Q: What does r2SCAN give for orthorhombic Cs2RbAu7 (Cmmm)?
A: The intermediate-to-maximum principal plasma frequency ratio is 0.58, the solar absorptivity of a planar surface is 58 %, the daylight transmittance at a film thickness of 10 nm is 44 %, the Q_LSP (−ε′/ε″) at 633 nm is 0.00, the optical reflectivity at a wavelength of 633 nm is 31 % and the polarization-dependent reflectance difference (633 nm) is 23 points.

Task: estimate the r2SCAN result for orthorhombic TiMoB (Cmcm).
Answer: modulus of rigidity 133 GPa and modulus of elasticity 336 GPa

Q: What does PBEsol give for rhombohedral Ta2Cr2C3 (R-3m) (wavelength: 555, thickness: 200)?
A: The lowest plasma energy ħω_p over all polarisations is 1.87 eV, the intermediate-to-maximum principal plasma frequency ratio is 1, the optical reflectivity at a wavelength of 555 nm is 60 %, the Q_LSP (−ε′/ε″) at 555 nm is 0.00, the L* is 81.6 and the CIELAB red–green component is -1.

Task: estimate the r2SCAN+U result for BaMn2Ru4O11 (Cc).
Answer: E_form -1.55 eV per atom

Task: estimate the r2SCAN result for orthorhombic Sc5Cu2In4 (Pbam) (remark: the magnetic order is undecided).
Answer: max. atomic moment 0.18 μ_B, saturation magnetization 0.01 T, unsigned degree of spin polarisation at E_F 0.00 % and E(lowest non-FM order) − E(FM) 1 meV per magnetic atom

Task: estimate the HSE06 result for orthorhombic rubidium stannate (Cmcm).
Answer: theoretical bandgap 4.01 eV

Q: What does r2SCAN give for the (061) surface of CrB-type HfAl (Cmcm)?
A: The surface formation energy is 2.01 J/m2.

Task: estimate the r2SCAN, with independent particles result for rhombohedral Ca3RuO6 (R-3).
Answer: extinction coefficient κ of the film at a wavelength of 248 nm 0.05 and 248 nm refractive index (RI) of the film 2.08

Q: What does HSE06 give for cubic Cs2AgAlCl6 (Fm-3m)?
A: The theoretical bandgap is 3.77 eV.

Task: estimate the Boltzmann equation in r2SCAN, with Hg's mass set to 65 result for stannite Cu2HgGeTe4 (temperature: 300, mass of: Hg, mass: 65.0) (remark: without scattering by electrons).
Answer: b-axis lattice thermal conductivity at room temperature (BTE, r2SCAN) with the atomic mass of one element changed 4.86 W/m·K and lattice thermal conductivity along the c axis at room temperature (BTE, r2SCAN, one element's mass modified) 3.87 W/m·K

Task: estimate the r2SCAN+rVV10 result for monoclinic Ag2In2Se3S (C2).
Answer: E_form -0.51 eV per atom

Q: What does r2SCAN give for tetragonal lithium aluminum oxide (P41212)?
A: The mass density is 2.63 g/cm^3, the formation energy with respect to competing phases is 11 meV atom⁻¹ and the E_coh is 5.67 eV per atom.
In experiments on it, the density is 2.61 g/cm³ (γ, theoretical (X-ray) density, from crystallographic data).